Computed values

* Ne + Mg system (two neutral atoms in free space), collision treated classically, repulsive wall only, lowest state found, as a function of relative translational energy: scalar-relativistic Hartree-Fock (remark: not checked against measurements) momentum-transport cross section for collisions at 100 eV 2.28 Å², momentum-transport cross section for collisions at 300 eV 1.16 Å², momentum-transport cross section for collisions at 1000 eV 0.466 Å², momentum-transport cross section for collisions at 3000 eV 0.185 Å²